Computed values

Crystal; Symmetry; Case; Theory; Remark; r2SCAN Boltzmann-transport lattice thermal conductivity κ_l along the best-conducting direction at room temperature [W/m·K]; Isotopically pure average lattice thermal conductivity at room temperature (r2SCAN, BTE) [W/m·K]; κ_lat along the a axis at room temperature from the phonon Boltzmann equation in r2SCAN [W/m·K]; Lattice thermal cond. κ_latt ∥ b (T = 300 K, r2SCAN, Boltzmann eq.) [W/m·K]; κ_ph ∥ c (300 K, BTE, r2SCAN) [W/m·K]
Cu2SnSe2S; Cc; temperature: 300; r2SCAN meta-GGA; without scattering by electrons; 4.06; 3.64; 3.88; 3.32; 3.86